Formula, Space group, Method, Result
ScFe2Pd9, #123, r2SCAN, mean Bader effective charge QB of Sc 1.66 e; mean Bader effective charge QB of Fe 0.84 e; mean Bader effective charge QB of Pd -0.37 e
ZnTaO3F, #2, r2SCAN, effective mass of electrons 2.10 m₀
V2Ni3Pd, Pmm2, r2SCAN, formation energy per atom -0.2 eV per atom
HfZrCu2Ga2, P-6m2, r2SCAN, unscreened free-electron (Drude) plasma energy 2.71 eV; lowest principal unscreened plasma frequency 1.92 eV; lowest volume plasmon energy Ep 14.41 eV; solar absorptance of an opaque sample 47 %; daylight transmittance of a 10 nm film 28 %; spectral width of the hyperbolic regime 0.01 eV
PrNi3In6, #59, r2SCAN, density of states at the Fermi level 0.42 per eV per atom
Sc4PdCu2Al, #166, r2SCAN, interband part of Im ε(ω) at a photon energy of 0.5 eV 68; interband part of Im ε(ω) at a photon energy of 0.75 eV 41; interband part of Im ε(ω) at a photon energy of 1 eV 26; interband part of Im ε(ω) at a photon energy of 1.25 eV 16; interband part of Im ε(ω) at a photon energy of 1.5 eV 13; interband part of Im ε(ω) at a photon energy of 2 eV 11
NaGaMo2O8, #15, r2SCAN shifted to the HSE06 gap, n∞ 1.92; clamped-ion dielectric permittivity ε(∞) 3.68; refractive index at 589 nm 1.96; Δn(λ → ∞) 0.034; refractive-index anisotropy at 589 nm 0.036; constringence 30
VW3B4, #25, r2SCAN, maximum ρλ over the transport axes 9.84 ×10⁻¹⁶ Ω m²
CsNiRuCl6, #149, r2SCAN+U+rVV10, shortest Ru–Cl distance 2.37 Å; shortest Ni–Cl distance 2.41 Å; shortest Cs–Cl distance 3.41 Å
C14H10N2NiO4S4, #2, r2SCAN+rVV10, linear pressure coefficient of Eg 29.0 meV/GPa; theoretical volumetric deformation potential of the energy gap -0.48 eV; theoretical change in the smallest direct energy gap per unit volumetric strain -0.36 eV; hydrostatic bulk modulus 16.5 GPa
FePt3Cu2, #65, r2SCAN, d ln μ/d ln V of the magnetic moment μ 0.37; hydrostatic bulk modulus 214 GPa
LiCuCdF6, #163, r2SCAN shifted to the HSE06 gap, refractive index for 589 nm light polarised normal to the c axis 1.70; index of refraction for c-polarized light (589 nm) 1.69